Simulation summary

[HSE06] NaAgSe (#67) (remark: doubtful: it includes the strain energy of another functional's geometry): formation energy = -0.7 eV per atom
[LDA] Sn3GeSe4 (Cm): formation energy = -0.2 eV per atom
[r²SCAN] BaCu2Ni (R3m): formation energy = 0.0 eV per atom
[HSE06] Rh2Sn3Pb (#42): formation energy = -0.4 eV per atom
[MS0] Ba4Hg2BiAsSb2 (#6) (remark: doubtful: it includes the strain energy of another functional's geometry): formation energy = -0.9 eV per atom
[PBEsol] HfTiNbCu (#99): formation energy = 0.0 eV per atom
[r²SCAN] Ti2NbAl2 (Amm2): formation energy = -0.3 eV per atom
[vdW-DF3-opt1] Li2AlH5 (#123): formation energy = -0.2 eV per atom
[RPA@r²SCAN] NaZnCdGaO4 (I-4) (remark: doubtful: the k-mesh, or the interpolation on it, may be too coarse): formation energy = -1.8 eV per atom
[SCAN] NaCaLaF6 (#143) (remark: doubtful: it includes the strain energy of another functional's geometry): formation energy = -4.1 eV per atom
[MS2] CdHg3Te3Se (#8) (remark: doubtful: it includes the strain energy of another functional's geometry): formation energy = -0.2 eV per atom
[r²SCAN] TaIrPtNi (#47): formation energy = -0.6 eV per atom